{"formula": "Mo(110) (clean surface)", "case": "O atom (bonded to C and Si) of intact adsorbed (3-aminopropyl)triethoxysilane, adsorption density 0.65 nm⁻²", "xc": "RPBE ΔSCF on r2SCAN+rVV10 geometries", "remark": "not checked against measurements; the hole is probably overscreened in this small cell; a charge-transfer final state, so the main line may lie higher", "core-level O 1s binding-energy shift (relative to O bonded to C and Si in gaseous APTES, after adding the adsorbate-free surface's work function) [eV]": 0.18}
{"formula": "Al(111) (clean surface)", "case": "O atom (bonded to H and C, and to Al of the surface) of intact adsorbed hexafluoroacetylacetone (enol), adsorption density 0.91 nm⁻²", "xc": "PBEsol ΔSCF on r2SCAN+rVV10 geometries", "remark": "not checked against measurements", "core-level O 1s binding-energy shift (relative to O bonded to H and C in gaseous Hhfac, after adding the adsorbate-free surface's work function) [eV]": -2.45}
{"formula": "AlN(10-10) with one OH on each surface Al atom and one H on each surface N atom", "case": "O atom (bonded to Mo; one of 2 alike) of intact adsorbed MoO2Cl2, adsorption density 1.08 nm⁻²", "xc": "PBEsol ΔSCF on r2SCAN+rVV10 geometries", "remark": "not checked against measurements; the surface is metastable, as it has a lower form", "O 1s binding energy shift relative to O bonded to Mo in gas-phase MoO2Cl2 [eV]": -2.70}
{"formula": "hydroxylated β-Ga2O3(010) surface with 5.8 terminal and 5.8 bridging OH groups per nm²", "case": "O atom (in C2H6GaO3; bonded to O and C) of the adsorbed product of the step O-GaMe2* + O3 → O-GaMe(OOOMe)* (earlier: GaMe3 binds at O-H and loses Me as CH4), adsorption density 0.73 nm⁻²", "xc": "HSE06 ΔSCF on r2SCAN+rVV10 geometries", "remark": "not checked against measurements; the product may have lower forms; less sure, as electrons probably drifted into a level that the hole pulls down", "ΔBE(O 1s) vs. O bonded to O in O3(g) [eV]": -2.78}
{"formula": "dried amorphous SiO2 surface with strained, exposed Si and a free OH density of 1.4 nm⁻²", "case": "O atom (bonded to C and Si; one of 3 alike) of intact adsorbed Si(OEt)4, adsorption density 0.69 nm⁻²", "xc": "PBEsol ΔSCF on r2SCAN+rVV10 geometries", "remark": "not checked against measurements; one small patch, and a learned potential made the glass; the surface is metastable, as it has a lower form; at best metastable, as a reacted form is lower", "ΔBE(O 1s) vs. O bonded to C and Si in TEOS(g) [eV]": 1.11}
{"formula": "a-InZnO (In:Zn = 5:1)", "case": "O atom (of a hydroxyl; neighbours Zn at 2.17 Å (which has 5 O), In at 2.19 Å (5 O), In at 2.34 Å (6 O); H at 0.969 Å; 0.97 Å from the defect) at interstitial H (charge +1; as a hydroxyl; nearest metals Zn at 2.5 Å, In at 2.6 Å, In at 2.6 Å, In at 3.0 Å and Zn at 3.2 Å)", "xc": "LAK ΔSCF on r2SCAN geometries", "remark": "a learned potential made the glass; without the cell's charged background, about 0.2 eV higher per unit of positive charge", "O 1s core-level binding energy shift relative to the O average in the defect-free film [eV]": 2.33}
{"formula": "rutile GeO2", "sg": "P42/mnm", "case": "As on Ge's site next to Sb on Ge's site, charge 0, atom: O with 1 Ge at 1.83 Å, 1 Sb at 1.91 Å and 1 As at 2.14 Å, 1.9 Å from the defect", "xc": "r2SCAN ΔSCF", "remark": "such values missed their lab check", "O 1s binding energy shift with respect to the pristine bulk [eV]": -0.64, "initial-state contribution to the O 1s core-level shift relative to the perfect crystal [eV]": -0.37, "ΔEB(O 1s) due to final-state effects (vs. the pristine host) [eV]": -0.27}
{"formula": "amorphous Ga-Zn oxide (Ga:Zn = 1:1)", "case": "O atom (neighbours Ga at 1.87 Å (which has 4 O), Zn at 1.90 Å (3 O), Zn at 1.97 Å (4 O), Zn at 2.15 Å (4 O); 2.75 Å from the defect) at an O vacancy (charge +2; the missing O was bonded to 4 Zn; nearest metals Zn at 2.3 Å, Zn at 2.5 Å, Zn at 2.7 Å, Zn at 2.7 Å and Ga at 3.3 Å)", "xc": "r2SCAN ΔSCF", "remark": "not checked against measurements; a learned potential made the glass; without the cell's charged background, about 0.2 eV higher per unit of positive charge", "O 1s core-level binding energy shift relative to the O average in the defect-free film [eV]": 0.64}
{"formula": "zircon-type hafnium silicate", "case": "V_{O}–V_{O} pair, charge +2, atom: O with 1 Si at 1.66 Å and 2 Hf at 2.09 to 2.27 Å, 2.4 Å from the defect", "xc": "r2SCAN ΔSCF", "remark": "such values missed their lab check", "O 1s binding energy shift with respect to the pristine bulk [eV]": 0.93, "initial-state contribution to the O 1s core-level shift relative to the perfect crystal [eV]": 1.04, "ΔEB(O 1s) due to final-state effects (vs. the pristine host) [eV]": -0.11}
{"formula": "am-In2O3", "case": "O atom (of a hydroxyl; neighbours In at 2.19 Å (which has 5 O), In at 2.31 Å (6 O), In at 2.47 Å (5 O); H at 0.974 Å; 0.97 Å from the defect) at interstitial H (charge +1; as a hydroxyl; nearest metals In at 2.6 Å, In at 2.7 Å, In at 3.1 Å, In at 3.3 Å and In at 3.4 Å)", "xc": "r2SCAN ΔSCF", "remark": "a learned potential made the glass; includes a lasting rearrangement of the glass; without the cell's charged background, about 0.2 eV higher per unit of positive charge", "O 1s core-level binding energy shift relative to the O average in the defect-free film [eV]": 1.19}
{"formula": "amorphous InGaZnO_x (In/Ga/Zn molar ratio 1/3/2)", "case": "O atom (of a hydroxyl; neighbours Ga at 2.00 Å (which has 5 O), In at 2.38 Å (6 O); H at 0.966 Å; 0.97 Å from the defect) at interstitial H (charge -1; as a hydroxyl; nearest metals Ga at 2.4 Å, Ga at 2.7 Å, Ga at 2.7 Å, In at 2.7 Å and In at 2.8 Å)", "xc": "LAK ΔSCF on r2SCAN geometries", "remark": "a learned potential made the glass; metals trap two of the electrons, and in HSE06 such forms are almost never as stable as charge +1; without the cell's charged background, about 0.2 eV higher per unit of positive charge", "O 1s core-level binding energy shift relative to the O average in the defect-free film [eV]": 0.61}
{"formula": "HfO2 on Si(110) with an interfacial SiO2 layer", "case": "O atom (bonded to 3 Hf at 1.99 to 2.05 Å; 2.8 Å from the defect's centre; 1.5 Å into the amorphous HfO2 from the SiO2/HfO2 interface nearest the channel's upper face) at an O vacancy (charge 0; 0.9 Å into the amorphous HfO2 from the SiO2/HfO2 interface nearest the channel's upper face) in a stack", "xc": "PBEsol ΔSCF on HSE06 geometries", "remark": "atoms' shifts narrowly missed their lab check; one small model of the interface; includes this model's interface dipole", "EB(O 1s) − mean EB(O 1s, interior of defect-free a-SiO2 on the upper channel face) [eV]": -1.60, "O 1s shift, initial-state part, relative to the mean line inside the defect-free amorphous SiO2 on the upper face of the channel [eV]": -0.47, "screening part of the O 1s core-level binding-energy shift vs. the average line in defect-free a-SiO2 on the channel's upper face [eV]": -1.13}
{"formula": "clean silicon (111) surface with its 2×2 adatom–rest-atom reconstruction", "case": "O atom (in C2H4O2; bonded to C, and to Si of the surface) of reacted acetic acid (inserted into a surface Si-Si bond), adsorption density 0.65 nm⁻²", "xc": "PBEsol ΔSCF on r2SCAN+rVV10 geometries", "remark": "not checked against measurements; the real surface's full reconstruction is left out; other products may be lower", "O 1s binding energy shift relative to O bonded to C in gas-phase AcOH [eV]": -1.99}
{"formula": "bare Co(0001)", "case": "O atom (bonded to C, and to 2 Co of the surface) of intact adsorbed tBuCOOH, coverage 1.19 per nm²", "xc": "r2SCAN ΔSCF on r2SCAN+rVV10 geometries", "remark": "not checked against measurements", "core-level O 1s binding-energy shift (relative to O bonded to C in gaseous tBuCOOH, after adding the adsorbate-free surface's work function) [eV]": -0.21, "initial-state part of the O 1s shift (relative to O bonded to C in gaseous tBuCOOH, after adding the adsorbate-free surface's work function) [eV]": 3.03, "final-state (screening) part of the O 1s shift (relative to O bonded to C in gaseous tBuCOOH, after adding the adsorbate-free surface's work function) [eV]": -3.24}
{"formula": "TiN(111), with a full layer of NH in the places of the next N", "case": "O atom (bonded to C) of intact adsorbed CO, coverage 1.08 per nm²", "xc": "PBEsol ΔSCF on r2SCAN+rVV10 geometries", "remark": "not checked against measurements; an idealized termination; a bond of the surface opens; the hole is probably overscreened in this small cell", "ΔBE(O 1s) vs. O bonded to C in CO(g) (adsorbate-free surface work function Φ added) [eV]": -6.55}
{"formula": "amorphous InGaZnO_x (In/Ga/Zn molar ratio 1/1/2)", "case": "O atom (neighbours Zn at 1.89 Å (which has 4 O), In at 2.12 Å (6 O), In at 2.13 Å (6 O)), quenched sample no. 8, free of defects", "xc": "HSE06 ΔSCF on r2SCAN geometries", "remark": "not checked against measurements; a learned potential made the glass", "O 1s core-level binding energy shift relative to the O average in the defect-free film [eV]": -1.02}
{"formula": "SiO2 on Si0.75Ge0.25(110) strained to Si", "case": "O atom (bonded to 2 Si at 1.61 to 1.68 Å with an angle of 140°; 3.3 Å from the defect's centre; 0.8 Å into the amorphous SiO2 from the interface) at a Si dangling bond (backed by three Si, a centre of the Pb family) (charge -1; 0.5 Å into the Si0.75Ge0.25 from the interface) in a stack", "xc": "r2SCAN ΔSCF on HSE06 geometries", "remark": "atoms' shifts narrowly missed their lab check; one small model of the interface", "ΔBE(O 1s) vs. the interior mean of defect-free amorphous SiO2 [eV]": -1.45}
{"formula": "clean hexagonal La2O3(0001)", "case": "surface O atom (bonded to 4 La; 0.7 Å below the adsorbate-free surface's top heavy atom) beside intact adsorbed hexafluoroacetylacetone (enol), adsorption density 0.83 nm⁻²", "xc": "r2SCAN ΔSCF on r2SCAN+rVV10 geometries", "remark": "its lab check passed, but had no case like this; the substrate's O line converged slowly; a little less sure, as it converged slowly", "O 1s binding energy shift relative to the substrate peak [eV]": -0.09, "final-state (screening) contribution to the O 1s binding energy shift from the substrate line [eV]": 0.13}
{"formula": "monoclinic HfO2", "sg": "P21/c", "case": "La on Hf's site next to interstitial H, charge 0, atom: O with 2 Hf at 1.98 to 2.10 Å and 1 La at 2.24 Å, 2.2 Å from the defect", "xc": "r2SCAN ΔSCF", "remark": "such values missed their lab check", "O 1s XPS chemical shift vs. the equivalent site in the defect-free crystal [eV]": -0.37, "O 1s BE shift referenced to the mean over O sites in the pristine host [eV]": -0.62, "O 1s initial-state CLS vs. the equivalent site in defect-free bulk [eV]": -0.35, "final-state contribution to the O 1s core-level shift relative to the same site in the perfect crystal [eV]": -0.02}
{"formula": "amorphous InGaZnO_x (In/Ga/Zn molar ratio 2/1/3)", "case": "O atom (neighbours Zn at 1.94 Å (which has 3 O), Zn at 1.97 Å (3 O), Zn at 2.01 Å (4 O), Zn at 2.06 Å (4 O); 3.24 Å from the defect) at an O vacancy (charge 0; the missing O was bonded to 2 In and 2 Zn; nearest metals In at 1.3 Å, Zn at 2.1 Å, In at 2.4 Å, Zn at 3.1 Å and Zn at 3.1 Å)", "xc": "HSE06 ΔSCF on r2SCAN geometries", "remark": "not checked against measurements; a learned potential made the glass", "O 1s core-level binding energy shift relative to the O average in the defect-free film [eV]": 0.42}
{"formula": "amorphous In-Ga-Zn oxide (In:Ga:Zn = 5:1:3)", "case": "O atom (neighbours Zn at 1.92 Å (which has 3 O), In at 2.08 Å (5 O), In at 2.15 Å (5 O), In at 2.57 Å (5 O); 2.55 Å from the defect) at an O vacancy holding one H (charge -1; as H on metal; the missing O was bonded to 4 In; nearest metals In at 1.7 Å, In at 1.8 Å, In at 2.2 Å, In at 2.4 Å and Zn at 3.2 Å)", "xc": "LAK ΔSCF on r2SCAN geometries", "remark": "not checked against measurements; a learned potential made the glass; it may ionize in a larger cell; metals trap two of the electrons, and in HSE06 such forms are almost never as stable as charge +1; without the cell's charged background, about 0.2 eV higher per unit of positive charge", "O 1s core-level binding energy shift relative to the O average in the defect-free film [eV]": -0.67}
{"formula": "SiO2 layer on the (001) surface of silicon", "case": "O atom (bonded to 2 Si at 1.64 to 1.66 Å with an angle of 144°; 3.7 Å from the defect's centre; 0.4 Å into the Si from the interface) at a Si dangling bond (backed by three Si, a model of the Pb1 centre) with added S (charge +1; at the interface) in a stack", "xc": "PBEsol ΔSCF on HSE06 geometries", "remark": "atoms' shifts narrowly missed their lab check; one small model of the interface", "O 1s BE shift vs. the same atom without the defect [eV]": 0.27, "O 1s chemical shift due to initial-state effects, relative to the same atom in the defect-free system [eV]": 0.48, "final-state term of ΔEB(O 1s) relative to the same atom in the defect-free model [eV]": -0.21}
{"formula": "amorphous Al2O3 on amorphous InGa3Zn2O8", "case": "O atom (bonded to 1 Al at 1.81 Å, 1 Ga at 1.82 Å and 1 In at 2.24 Å; 1.9 Å from the defect's centre; 0.6 Å into the amorphous InGa3Zn2O8 from the interface) at an O vacancy (charge +2; 0.2 Å into the amorphous InGa3Zn2O8 from the interface) in a stack", "xc": "PBEsol ΔSCF on HSE06 geometries", "remark": "atoms' shifts narrowly missed their lab check; one small model of the interface; includes a wider rearrangement of the stack", "ΔBE(O 1s) vs. the interior mean of defect-free amorphous InGa3Zn2O8 [eV]": 0.51, "ΔE_init(O 1s) relative to the mean binding energy inside defect-free a-InGa3Zn2O8 [eV]": 0.21, "core-hole relaxation contribution to the O 1s chemical shift vs. the defect-free a-InGa3Zn2O8 interior average [eV]": 0.30}
{"formula": "amorphous InGaZnO_x (In/Ga/Zn molar ratio 4/1/1)", "case": "O atom (neighbours Zn at 1.91 Å (which has 4 O), In at 2.07 Å (5 O), In at 2.15 Å (4 O); 3.46 Å from the defect) at an O vacancy (charge 0; the missing O was bonded to 3 In and 1 Zn; nearest metals In at 1.9 Å, In at 2.2 Å, Zn at 2.5 Å, In at 2.6 Å and Ga at 3.2 Å)", "xc": "r2SCAN ΔSCF", "remark": "not checked against measurements; a learned potential made the glass", "O 1s core-level binding energy shift relative to the O average in the defect-free film [eV]": -0.70}